When SnHf₂S₂Se₄ (P3m1) (-1.5% biaxial strain in the (0001) plane) is calculated with r2SCAN+D3(BJ) (remark: without LO-TO splitting), the highest Γ-point phonon frequency is 341 cm-1.